| Formula | Symmetry | Theory | Result |
|---|---|---|---|
| tetragonal In2TeS4 | I4/m, No. 87 | r2SCAN+rVV10 | G 18 GPa; modulus of elasticity 45 GPa |
| monoclinic Ti2Si2O7 | C2/m, No. 12 | HSE | calculated Eg 3.16 eV |
| rhombohedral Ni8Sn7V(BO3)16 | R-3, No. 148 | r2SCAN+U | G 92 GPa; modulus of elasticity 235 GPa |
| orthorhombic Sr3Rh8B6 (strontium rhodium boride) | Fmmm, No. 69 | r²SCAN | density 8.04 g/cm³; energy relative to competing phases -2 meV per atom; atomization energy per atom 5.68 eV/atom; electronic DOS g(EF) 0.27 per eV per atom |